compound & symmetry & method & result \\
\hline
Cs6H2Br3F & #12 & HSE06 & theoretical least direct gap 4.29 eV; theoretical band gap with spin-orbit coupling 4.24 eV \\
PaAgFrSe3 & #63 & HSE06 & theoretical least direct gap 2.64 eV \\
Ag2MnCr2S6 & C2/m & r2SCAN & theoretical least direct gap 0.98 eV \\
CrMn2NaCl8 & #10 & HSE06 & theoretical least direct gap 2.46 eV \\